DFT results

[G0W0 from r2SCAN (with r2SCAN's spin-orbit coupling added)] Cd2SiS4 in I-4: calculated G0W0+SOC direct band gap = 3.79 eV, calculated G0W0+SOC direct–fundamental gap difference = 0.27 eV
[G0W0 from r2SCAN (with r2SCAN's spin-orbit coupling added)] 4H-zinc monosulfide in P63mc: calculated G0W0+SOC direct band gap = 3.70 eV, calculated G0W0+SOC direct–fundamental gap difference = 0.00 eV
[G0W0 from r2SCAN (with r2SCAN's spin-orbit coupling added)] chalcopyrite MgSnAs2: calculated G0W0+SOC direct band gap = 1.42 eV, calculated G0W0+SOC direct–fundamental gap difference = 0.00 eV
[G0W0 from r2SCAN (with r2SCAN's spin-orbit coupling added)] ZnAlSbTe in Pmn21: calculated G0W0+SOC direct band gap = 2.25 eV, calculated G0W0+SOC direct–fundamental gap difference = 0.02 eV
[G0W0 from r2SCAN (with r2SCAN's spin-orbit coupling added)] thallium arsenic selenide in R3m: calculated G0W0+SOC direct band gap = 1.26 eV, calculated G0W0+SOC direct–fundamental gap difference = 0.00 eV
[G0W0 from r2SCAN (with r2SCAN's spin-orbit coupling added)] In2TeS4 in I4/m: calculated G0W0+SOC direct band gap = 2.96 eV, calculated G0W0+SOC direct–fundamental gap difference = 0.31 eV
[G0W0 from r2SCAN (with r2SCAN's spin-orbit coupling added)] orthorhombic LaScO3 in Pnma: calculated G0W0+SOC direct band gap = 6.98 eV, calculated G0W0+SOC direct–fundamental gap difference = 0.00 eV
[G0W0 from r2SCAN (with r2SCAN's spin-orbit coupling added)] Zn5Se4S in R3m: calculated G0W0+SOC direct band gap = 2.69 eV, calculated G0W0+SOC direct–fundamental gap difference = 0.00 eV
[G0W0 from r2SCAN (with r2SCAN's spin-orbit coupling added)] InSbSe in C2/m: calculated G0W0+SOC direct band gap = 1.77 eV, calculated G0W0+SOC direct–fundamental gap difference = 0.17 eV
[G0W0 from r2SCAN (with r2SCAN's spin-orbit coupling added)] BaBS3 in P21/c: calculated G0W0+SOC direct band gap = 4.22 eV, calculated G0W0+SOC direct–fundamental gap difference = 0.00 eV
[G0W0 from r2SCAN (with r2SCAN's spin-orbit coupling added)] Ra5Si2N6 in P212121: calculated G0W0+SOC direct band gap = 1.87 eV, calculated G0W0+SOC direct–fundamental gap difference = 0.07 eV
[G0W0 from r2SCAN (with r2SCAN's spin-orbit coupling added)] Cd2Ta2O7 in Fd-3m: calculated G0W0+SOC direct band gap = 4.21 eV, calculated G0W0+SOC direct–fundamental gap difference = 0.42 eV
[G0W0 from r2SCAN (with r2SCAN's spin-orbit coupling added)] Ag2ZnIn2S5 in C2221: calculated G0W0+SOC direct band gap = 1.74 eV, calculated G0W0+SOC direct–fundamental gap difference = 0.00 eV
[G0W0 from r2SCAN (with r2SCAN's spin-orbit coupling added)] InGa2AlO6 in C2/c: calculated G0W0+SOC direct band gap = 4.63 eV, calculated G0W0+SOC direct–fundamental gap difference = 0.05 eV
[G0W0 from r2SCAN (with r2SCAN's spin-orbit coupling added)] Cs3SbI in C2/m: calculated G0W0+SOC direct band gap = 1.57 eV, calculated G0W0+SOC direct–fundamental gap difference = 0.19 eV
[G0W0 from r2SCAN (with r2SCAN's spin-orbit coupling added)] Zn4TeSe3 in R3m: calculated G0W0+SOC direct band gap = 1.55 eV, calculated G0W0+SOC direct–fundamental gap difference = 0.00 eV
[G0W0 from r2SCAN (with r2SCAN's spin-orbit coupling added)] ZnBeO2 in Pna21: calculated G0W0+SOC direct band gap = 5.74 eV, calculated G0W0+SOC direct–fundamental gap difference = 0.00 eV
[G0W0 from r2SCAN (with r2SCAN's spin-orbit coupling added)] Mg2Si2As3P in C2: calculated G0W0+SOC direct band gap = 2.09 eV, calculated G0W0+SOC direct–fundamental gap difference = 0.00 eV